Simulation summary

otherwise clean Si(001)-2×1, reaction I* + H* → HI(g) (recombinative desorption) at the two atoms of one dimer (Ge-I and Ge-H), 2.36 nm² cell by transition-state theory on RPBE//r²SCAN+rVV10 (remark: r2SCAN+rVV10 missed its lab check on barriers; the products lie above the transition state) -> log10 of the rate constant of crossing the barrier in s⁻¹ (400 °C) 2.8, log10 of the rate constant of crossing the barrier in s⁻¹ (600 °C) 5.3, log10 of the rate constant of crossing the barrier in s⁻¹ (800 °C) 6.8, log10 of the rate constant of crossing the barrier in s⁻¹ (1000 °C) 7.9
hydrogen-passivated silicon (001) 2×1 surface having SB steps without rebonded edge atoms, reaction BCl3(g) + H* → BCl2* + HCl(g) (exchange with a surface group; the two bonds swap partners) at a surface Si atom at a step's edge, periodic surface cell, 4.73 nm² by transition-state theory on ωB97M-V//r²SCAN+rVV10 (remark: not checked against measurements) -> log10 of the rate constant of crossing the barrier in s⁻¹ (from the adsorbed state, 800 °C) 1.8, log10 of the rate constant of crossing the barrier in s⁻¹ (from the adsorbed state, 1000 °C) 3.4
Ge(100)-(2×1):OH,H with one OH and one H per dimer and the OH groups aligned along one side of the row, reaction O-H* + ZrCl4 → O-ZrCl3* + HCl (first ligand exchange), periodic surface cell, 1.28 nm² by transition-state theory on rev-vdW-DF2//r²SCAN+rVV10 (remark: r2SCAN+rVV10 missed its lab check on barriers) -> log10 of the rate constant of crossing the barrier in s⁻¹ (from the adsorbed state, 100 °C) 3.6, log10 of the rate constant of crossing the barrier in s⁻¹ (from the adsorbed state, 200 °C) 5.6, log10 of the rate constant of crossing the barrier in s⁻¹ (from the adsorbed state, 300 °C) 6.9, log10 of the rate constant of crossing the barrier in s⁻¹ (from the adsorbed state, 400 °C) 7.8
hydroxylated α-cristobalite SiO2(101) with 4.9 single silanols per nm², reaction O-SiH(NMe2)2* → O-SiH2(NMe2)* + MeN=CH2 (β-hydride elimination; following O-H* + SiH(NMe2)3 → O-SiH(NMe2)2* + HNMe2; the grafted Si is bonded to one O of the surface), periodic surface cell, 1.63 nm² by transition-state theory on rev-vdW-DF2//r²SCAN+rVV10 (remark: not checked against measurements; a lower path may exist) -> log10 of the rate constant of crossing the barrier in s⁻¹ (100 °C) -25.8, log10 of the rate constant of crossing the barrier in s⁻¹ (200 °C) -17.7, log10 of the rate constant of crossing the barrier in s⁻¹ (300 °C) -12.5, log10 of the rate constant of crossing the barrier in s⁻¹ (400 °C) -8.8
hydroxylated monoclinic HfO2(-111) with 2.3 terminal and 2.3 bridging OH/nm², reaction O-H* + Si(nPr)Cl3 → O-Si(nPr)Cl2* + HCl (first ligand exchange), periodic surface cell, 1.31 nm² by transition-state theory on ωB97M-V//r²SCAN+rVV10 (remark: r2SCAN+rVV10 missed its lab check on barriers; a lower path may exist) -> log10 of the rate constant of crossing the barrier in s⁻¹ (from the start of the path, 100 °C) 5.3, log10 of the rate constant of crossing the barrier in s⁻¹ (from the start of the path, 200 °C) 6.7, log10 of the rate constant of crossing the barrier in s⁻¹ (from the start of the path, 300 °C) 7.7, log10 of the rate constant of crossing the barrier in s⁻¹ (from the start of the path, 400 °C) 8.3
Re(0001) bearing 1.0 terrace F per nm², etch step *ReF5 + *F → ReF6(g) (the Re is an adatom, and takes F from the terrace), 1.05 nm^2 surface supercell by transition-state theory on r²SCAN+rVV10 (remark: not checked against measurements; a higher saddle may lie on the way; the products lie above the transition state) -> log10 of the rate constant of crossing the barrier in s⁻¹ (25 °C) -7.6, log10 of the rate constant of crossing the barrier in s⁻¹ (250 °C) 0.9, log10 of the rate constant of crossing the barrier in s⁻¹ (600 °C) 5.3
β-Si3N4(0001) surface with 6.0 NH2/nm² and 6.0 NH/nm², reaction N-H* + SiMe3(NHSiMe3) → N-SiMe2(NHSiMe3)* + CH4 (first ligand exchange), slab area 1.50 nm² per cell by transition-state theory on HSE06-D3(BJ)//r²SCAN+rVV10 with a CCSD(T) cluster correction (remark: r2SCAN+rVV10 missed its lab check on barriers) -> log10 of the rate constant of crossing the barrier in s⁻¹ (from the adsorbed state, 100 °C) -19.8, log10 of the rate constant of crossing the barrier in s⁻¹ (from the adsorbed state, 200 °C) -13.2, log10 of the rate constant of crossing the barrier in s⁻¹ (from the adsorbed state, 300 °C) -8.9, log10 of the rate constant of crossing the barrier in s⁻¹ (from the adsorbed state, 400 °C) -5.9
pristine Mo(110) surface, reaction Me* + H* → CH4 (ligand's removal by adsorbed hydrogen; following CH4 → Me* + H*), periodic surface cell, 1.12 nm² by transition-state theory on rev-vdW-DF2//r²SCAN+rVV10 (remark: not checked against measurements; a higher saddle may lie on the way) -> log10 of the rate constant of crossing the barrier in s⁻¹ (100 °C) -6.2, log10 of the rate constant of crossing the barrier in s⁻¹ (200 °C) -1.9, log10 of the rate constant of crossing the barrier in s⁻¹ (300 °C) 0.9, log10 of the rate constant of crossing the barrier in s⁻¹ (400 °C) 2.8
hydroxylated α-Al2O3(0001) with 15.3 bridging OH/nm², reaction O-Hf(NEtMe)3* + H2O → O-Hf(NEtMe)2(OH)* + HNEtMe (co-reactant's ligand exchange; following O-H* + Hf(NEtMe)4 → O-Hf(NEtMe)3* + HNEtMe; the grafted Hf is bonded to one O and two OH of the surface), periodic surface cell, 1.37 nm² by transition-state theory on rev-vdW-DF2//r²SCAN+rVV10 (remark: r2SCAN+rVV10 missed its lab check on barriers) -> log10 of the rate constant of crossing the barrier in s⁻¹ (from the adsorbed state, 300 °C) 6.3, log10 of the rate constant of crossing the barrier in s⁻¹ (from the adsorbed state, 400 °C) 7.3
α-AlF3(01-12) with a single AlF3 ad-unit, ligand transfer F* + AlCl(CH3)2 → Cl* + AlF(CH3)2, which hands Cl to the added Al atom (originally bonded to 5 F), 1.92 nm^2 surface supercell by transition-state theory on r²SCAN+rVV10 (remark: this method missed its lab check on barriers; a higher saddle may lie on the way; a more strongly bound state lies off this path; the barrier may be largely the molecule's release from another site; the products lie above the transition state) -> log10 of the rate constant of crossing the barrier in s⁻¹ (from the adsorbed state, 150 °C) -8.1, log10 of the rate constant of crossing the barrier in s⁻¹ (from the adsorbed state, 250 °C) -3.9, log10 of the rate constant of crossing the barrier in s⁻¹ (from the adsorbed state, 350 °C) -1.0
4H-SiC (11-20) surface with the remaining sites H-covered, reaction C2H5* → H* + C2H4(g) (β-hydride elimination; the group's β H atom goes to the Si atom that bore the alkyl) at two bonded surface atoms (Si-C2H5 and C-H), periodic surface cell, 1.07 nm² by transition-state theory on HSE06-D3(BJ)//r²SCAN+rVV10 with a CCSD(T) cluster correction (remark: not checked against measurements) -> log10 of the rate constant of crossing the barrier in s⁻¹ (1100 °C) -3.6, log10 of the rate constant of crossing the barrier in s⁻¹ (1350 °C) -0.9, log10 of the rate constant of crossing the barrier in s⁻¹ (1600 °C) 1.1
pristine Ru(0001) surface, reaction SiH2* → SiH* + H* (further dissociation; following SiH4 → SiH3* + H* and then SiH3* → SiH2* + H*; the grafted Si is bonded to three Ru of the surface), periodic surface cell, 1.01 nm² by transition-state theory on r²SCAN+rVV10 (remark: not checked against measurements; a ligand had already left the adsorbed group, unlike in the equation; the saddle may be that of another motion; the starting fragment isn't quite the equation's) -> log10 of the rate constant of crossing the barrier in s⁻¹ (100 °C) 6.0, log10 of the rate constant of crossing the barrier in s⁻¹ (200 °C) 7.5, log10 of the rate constant of crossing the barrier in s⁻¹ (300 °C) 8.5, log10 of the rate constant of crossing the barrier in s⁻¹ (400 °C) 9.2
bare Ge(001)-2×1 surface, reaction SiH2Cl2(g) → SiHCl2* + H* (dissociative adsorption; SiHCl2 goes to the P atom and H to the Ge atom) at the two atoms of one dimer (bare Ge and bare P), periodic surface cell, 2.56 nm² by transition-state theory on HSE06-D3(BJ)//r²SCAN+rVV10 (remark: r2SCAN+rVV10 missed its lab check on barriers) -> log10 of the rate constant of crossing the barrier in s⁻¹ (from the adsorbed state, 300 °C) 8.0, log10 of the rate constant of crossing the barrier in s⁻¹ (from the adsorbed state, 400 °C) 8.5, log10 of the rate constant of crossing the barrier in s⁻¹ (from the adsorbed state, 500 °C) 8.9
hydroxylated monoclinic ZrO2(-111) surface with a bridging OH density of 4.5 nm⁻², reaction O-Zr(NMe2)3* → O-Zr(NMe2)(NMeCH2)* + HNMe2 (hydrogen transfer between ligands; following O-H* + Zr(NMe2)4 → O-Zr(NMe2)3* + HNMe2; the grafted Zr is bonded to two O of the surface), periodic surface cell, 1.33 nm² by transition-state theory on r²SCAN+rVV10 (remark: not checked against measurements; the products lie above the transition state) -> log10 of the rate constant of crossing the barrier in s⁻¹ (100 °C) -7.4, log10 of the rate constant of crossing the barrier in s⁻¹ (200 °C) -3.2, log10 of the rate constant of crossing the barrier in s⁻¹ (300 °C) -0.4, log10 of the rate constant of crossing the barrier in s⁻¹ (400 °C) 1.5
clean (10-10) surface of InN, reaction Be (adatom) + In (top layer) → Be (top layer) + In (adatom) (an adatom's exchange into the top layer), periodic surface cell, 1.61 nm² by transition-state theory on HSE06-D3(BJ)//r²SCAN+rVV10 (remark: not checked against measurements; a carrier lies partly on the slab's underside; its electronic state is in doubt) -> log10 of the rate constant of crossing the barrier in s⁻¹ (400 °C) 8.2, log10 of the rate constant of crossing the barrier in s⁻¹ (550 °C) 9.0, log10 of the rate constant of crossing the barrier in s⁻¹ (700 °C) 9.6